First-principles data

## CrAsO4 [Cmmm]
r2SCAN+U results
antiferromagnetic-to-paramagnetic transition temperature: 50 K
T_MF: 165 K
Weiss temperature: -194 K
magnon bandwidth W: 28 meV
max. magnon speed: 12 km/s

## Hf2NbZn [P4/mmm]
r²SCAN results
real part of the dielectric function at 633 nm: -1.3
imaginary dielectric function ε_2(633 nm): 21

## NiPdGa [Cm]
r²SCAN results
bare conduction-electron plasma energy E_p: 4.95 eV
lowest bare plasma energy over all polarisations: 3.36 eV
lowest plasmon excitation energy: 15.53 eV
plasmonic quality factor −ε_1/ε_2 at 633 nm: 0.36
solar absorptance of an opaque sample: 38 %
daylight transmittance of a 10 nm film: 26 %

## C4H2ClN3O2 [Pna2_1]
r2SCAN+rVV10 shifted to the HSE06 gap results
n_∞: 1.82
electronic contribution to the dielectric constant: 3.32
n(589 nm): 1.88
long-wavelength Δn: 0.347
birefringence Δn at 589 nm: 0.399
ν_d: 20

## La6Pt2N [P2_1/c]
r²SCAN results
EFG tensor eigenvalue V_zz for N: -0.73 ×10²¹ V/m²
η of the EFG at N: 0.02
magnitude of the N quadrupole coupling constant: 0.363 MHz
highest N NQR frequency: 0.274 MHz

## LuNiPb [P-62m]
r²SCAN results
minimum nickel–lead bond distance d_min: 2.73 Å
minimum lutetium–nickel bond distance d_min: 2.94 Å

## Sr4PdPt [P4/mmm]
r²SCAN results
4d-projected electron count per Pd site in the occupied bands: 9.8
occupied Pd 4d band center relative to the Fermi level: -2.82 eV
5d-projected electron count per Pt site in the occupied bands: 9.6
occupied Pt 5d band center relative to the Fermi level: -2.92 eV

## Ca2MgWO6 [C2/m]
r²SCAN results
energy above the ground-state hull: 19 meV per atom
cohesive energy: 6.08 eV atom⁻¹
mass density: 5.49 g cm⁻³
ΔE_f with SOC: -2.988 eV atom⁻¹

## Sr2Re6S11 [R-3c]
r2SCAN shifted to the HSE06 gap results
ordinary index n_o at 589 nm (E ⊥ c): 3.48
refractive index n_c at 589 nm: 3.73

## EuAuIn4 [Cmcm]
r²SCAN results
shear modulus G: 24.0 GPa
Young's modulus E: 62.9 GPa
transverse contraction ratio: 0.31
mass density: 8.98 g cm⁻³
bulk modulus B: 55.9 GPa
universal elastic anisotropy index: 0.70

## La2ScPt3Sn4 [P-4m2]
r²SCAN results
N(E_F): 0.39 per eV per atom

## LaPtGa6 [P4/mmm]
r²SCAN results
resistivity × MFP, worst axis: 27.3 ×10⁻¹⁶ Ω m²